{"compound": "CuSe₂Br", "space_group": "#14", "method": "HSE06+D3", "enthalpy of formation [eV/atom]": -0.23}